Simulation summary

crystal, system, functional, remark, log10 of the uptake rate ratio of Ru(0001) to SiO₂ at 150 °C, log10 of the uptake rate ratio of Ru(0001) to SiO₂ at 250 °C
bare Ru(0001) as against amorphous SiO₂ with 4.1 × 10¹⁴ OH/cm², "initial uptake of (2,4-dimethylpentadienyl)(ethylcyclopentadienyl)ruthenium after the inhibitor (dimethylamino)trimethylsilane (100 Pa; a full layer wherever it stays), precursor supplied at 10 Pa", transition-state theory on r2SCAN+rVV10 (no better than guessing on published processes), "this method missed its lab check on sticking probabilities; first steps on ideal surfaces, not a film's selectivity; one patch of a glass that a learned potential made; the slab has a lower form; this approach missed its lab check on selectivity; uptake on Ru(0001) may be too high; uptake on SiO2 is rough", 23.6, 19.2